Task: estimate the RPBE ΔSCF on r2SCAN+rVV10 geometries result for a surface Ir atom (bonded to H and 9 Ir; 0.1 Å above the adsorbate-free surface's top heavy atom) beside adsorbed atomic H on adsorbate-free Ir (111) facet (surface concentration Γ = 0.98 nm⁻²).
Answer: core-level Ir 4f7/2 binding energy (from the Fermi level, calibrated to one measured line) 60.54 eV and core-level Ir 4f7/2 binding-energy shift (relative to the substrate's own line) -0.27 eV

Task: estimate the PBEsol + Landauer transport result for W substituting for Si at the Σ11 (113)[1-10] symmetric tilt grain boundary in fluorite CoSi2 (1.07 solute atoms per nm²) (remark: the same calculation in r2SCAN missed its lab check on pure metals' clean boundaries; may not be converged).
Answer: specific resistance added to the clean boundary's 0.7 fΩ m², specific resistance 2.58 fΩ m², mean electron reflection probability 67.6 % and Landauer conductance per area 0.2625 ×10¹⁵ S/m²

Task: estimate the rev-vdW-DF2//r2SCAN+rVV10 result for Ru(EtCp)2 adsorbed on AlN(0001), with NH2 on three in four of the top Al atoms and NH3 on the rest (adsorbed without dissociation, 1.00/nm²) (remark: not checked against measurements; the slab has an unscreened polarization field).
Answer: adsorption energy (negative if bound) -0.64 eV

Task: estimate the DD-PBE0 on HSE06 geometries result for S substituting for N in beta-silicon nitride (net charge -2, electron spin 1/2, host N site with 3 bonds to Si averaging 1.74 Å, symmetry close to C1) (remark: this charge is never the stable one).
Answer: net spin on all the N atoms 0.23 electrons, net spin on all the S atoms 0.14 electrons and net spin on all the Si atoms 0.63 electrons